GaAl4P2As3 (I-4m2) by rev-vdW-DF2 (remark: doubtful) -> electron effective mass m* 0.34 m_0
tetragonal PtNi2Ga (P4/mmm, no. 123) by HISS (remark: doubtful: it relaxed to a cell whose proportions differ from the given one's by over 8%) -> volume 13.2 Å³ per atom
RaSnCl5F (Cm) by DFT-r2SCAN -> computed VBM–CBM gap 3.08 eV
orthorhombic Cd2Zn2SSe3 (Amm2, no. 38) by DFT-r2SCAN -> electron effective mass m* 0.12 m_0